HSE06 on r2SCAN geometries predicts that an O atom (bonded to 3 Ga; to 1 In and 3 Ga without the defect; 2.54 Å from the defect) at an O vacancy (charge +2; the missing O was bonded to 2 Ga and 1 Zn; nearest metals Ga at 1.8 Å, Zn at 2.0 Å, Ga at 2.1 Å, Ga at 3.3 Å and Ga at 3.7 Å) in reduced-density amorphous InGaZnO4 (ρ = 5.53 g cm⁻³) (remark: such values missed their lab check; a learned potential made the glass; the sign means little, as η is near 1) has a ¹⁷O QCC (C_Q) of -5.13 MHz.